DFT results

The reaction Si-CH3 + HF → Si-F + CH4 of one molecule with one Si-CH3 bond in porous carbon-doped oxide (SiCOH) with a methyl-to-silicon ratio of 2:3 (Si27C18O45H54 supercell) (site selected as typical, Si–C distance 1.84 Å, first shell of 3 O and 1 C for the attacked Si, 3 H and 1 Si for the leaving C, Si–C–neighbor angles 111°, 111°, 111°) was studied in r2SCAN on r2SCAN+rVV10 geometries (remark: the same calculation in r2SCAN+rVV10 missed its lab check on reaction energies; the glass is a bond-switching model), where its reaction energy (from the free gas and the empty glass, with the by-product removed to the gas, negative if favourable) equals -1.59 eV.